Crystal & Symmetry & lab value & Functional & Result \\
\hline
Ir6Mg & R-3 & - & r2SCAN & density 19.39 g/cm³; energy above competing phases 74 meV/atom; cohesive energy 6.45 eV/atom; states at Fermi level 0.80 per eV per atom \\
Zr3Po3I2Cl12 & P2 & - & rev-vdW-DF2 & density 4.11 g/cm³ \\
Cs3Cl2 & R-3m & - & rev-vdW-DF2 & density 2.91 g/cm³; states at Fermi level 0.262 per eV per atom \\
Zn2BaSi2 & I4/mmm & - & r2SCAN & density 5.27 g/cm³; energy above competing phases -15 meV/atom; cohesive energy 3.22 eV/atom; states at Fermi level 0.17 per eV per atom \\
NiLi2P2 & Cmcm & - & r2SCAN+rVV10 & density 2.58 g/cm³; energy above competing phases 199 meV/atom; cohesive energy 3.53 eV/atom \\
Ta2MgBaO6 & Fm-3m & - & r2SCAN & density 7.83 g/cm³; energy above competing phases 344 meV/atom; cohesive energy 6.43 eV/atom; states at Fermi level 0.27 per eV per atom \\
Lu4N3 & Pm-3m & - & r2SCAN & density 11.61 g/cm³; energy above competing phases 115 meV/atom; cohesive energy 6.18 eV/atom; states at Fermi level 0.38 per eV per atom \\
Cu3AlSn & P-6m2 & - & PBEsol & density 7.48 g/cm³; states at Fermi level 0.21 per eV per atom \\
AlKSi & P4/nmm & - & r2SCAN & density 2.09 g/cm³; energy above competing phases -60 meV/atom; cohesive energy 3.19 eV/atom; states at Fermi level 0.15 per eV per atom \\
wurtzite ZnO & P63mc & density 5.68 g/cm³ (zincite, specific gravity) & PBEsol & density 5.74 g/cm³ \\
NaNbO3 & Fd-3m & NaNbO3 (orthorhombic, Pbcm): density 4.55 g/cm³ & r2SCAN & density 3.86 g/cm³; cohesive energy 5.83 eV/atom \\
MgRu6P4 & P-6m2 & - & r2SCAN+rVV10 & density 8.45 g/cm³; energy above competing phases -12 meV/atom; cohesive energy 5.71 eV/atom; states at Fermi level 0.38 per eV per atom \\
Ca3Pd2H7 & I4/mmm & - & r2SCAN+rVV10 & density 4.13 g/cm³; energy above competing phases 8 meV/atom; cohesive energy 3.28 eV/atom; states at Fermi level 0.10 per eV per atom \\
ZrTe3 & P21/m & density 6970 kg/m³ & r2SCAN & density 6.40 g/cm³; energy above competing phases 3 meV/atom; cohesive energy 3.95 eV/atom; states at Fermi level 0.29 per eV per atom \\
SbI3 & C2/m & SbI3 (R-3): density 4.85 g/cm³ (299 K), cohesive energy 1.73 eV per atom (heats of formation) & r2SCAN+rVV10 & density 5.03 g/cm³; cohesive energy 2.14 eV/atom \\
Mo7Sc & Im-3m & - & PBEsol & density 9.55 g/cm³; states at Fermi level 0.64 per eV per atom \\
Pb2CdPd5Mg2 & P4mm & - & r2SCAN & density 10.30 g/cm³; energy above competing phases 65 meV/atom; cohesive energy 3.50 eV/atom; states at Fermi level 0.37 per eV per atom \\
KSnGeH & P3m1 & - & r2SCAN & density 3.81 g/cm³; energy above competing phases 1 meV/atom; cohesive energy 2.79 eV/atom \\
Hg3S3O4 & R3m & - & rev-vdW-DF2 & density 5.53 g/cm³ \\
potarite (HgPd) & - & density 14.88 g/cm³ (potarite, measured on natural mineral) & r2SCAN+rVV10 & density 14.85 g/cm³; cohesive energy 2.86 eV/atom; states at Fermi level 0.242 per eV per atom \\
PrPtSb & F-43m & - & r2SCAN & density 9.79 g/cm³; energy above competing phases -97 meV/atom \\
PdICl & P21/c & - & r2SCAN+rVV10 & density 5.46 g/cm³; energy above competing phases 3 meV/atom; cohesive energy 2.89 eV/atom \\
InNdSrO4 & Cmc21 & - & r2SCAN & density 6.30 g/cm³ \\
AlAsO4 & Cmmm & AlAsO4 (trigonal, P3121): density 3.25 g/cm³ (298 K) & r2SCAN & density 5.13 g/cm³; energy above competing phases 10 meV/atom; cohesive energy 5.14 eV/atom \\
PbClF & P31m & PbClF (P4/nmm): density 7.11 g/cm³ (single crystal) & r2SCAN+rVV10 & density 7.15 g/cm³; energy above competing phases 76 meV/atom; cohesive energy 3.78 eV/atom \\
NaKAsP2 & Fmmm & - & r2SCAN+rVV10 & density 2.67 g/cm³; cohesive energy 2.92 eV/atom \\
InZrPd2 & Fm-3m & - & r2SCAN & density 9.76 g/cm³; energy above competing phases -28 meV/atom; cohesive energy 4.82 eV/atom; states at Fermi level 0.65 per eV per atom \\
BiAgS2 & R-3m & BiAgS2 (matildite, P-3m1): density 6.99 g/cm³ (calculated from cell, X-ray) & r2SCAN+D4 & density 7.22 g/cm³; energy above competing phases 0 meV/atom \\
InMgEr & P-62m & - & r2SCAN & density 6.87 g/cm³; energy above competing phases -86 meV/atom; states at Fermi level 0.13 per eV per atom \\
PbI4 & I4/mmm & - & rev-vdW-DF2 & density 5.75 g/cm³; energy above competing phases 285 meV/atom; states at Fermi level 2.01 per eV per atom \\
NbTiZr2Sb2 & P-4m2 & - & r2SCAN & density 7.56 g/cm³; cohesive energy 5.28 eV/atom; states at Fermi level 0.597 per eV per atom \\
KNa2BP2 & I4/mmm & - & r2SCAN & density 1.70 g/cm³; energy above competing phases 22 meV/atom; cohesive energy 3.14 eV/atom \\